DFT results

## adsorbate-free amorphous Al2O3, reaction aniline → NHPh* + H* (by N-H scission), 1.11 nm² surface unit cell, gas-phase pressure of 10 Pa
transition-state theory on ωB97M-V//r²SCAN+rVV10 results
remark: r2SCAN+rVV10 missed its lab check on sticking probabilities; one patch of a glass that a learned potential made
Arrhenius activation energy at 250 °C, relative to the adsorbed state: 0.99 eV
lg(k/s⁻¹) for the reaction starting from the adsorbed state, 250 °C: 3.7
log10 kr (reverse reaction, kr in s⁻¹) at 250 °C: 3.5
log₁₀ of the forward reaction rate per surface site (s⁻¹) at 250 °C, back reaction ignored: 3.7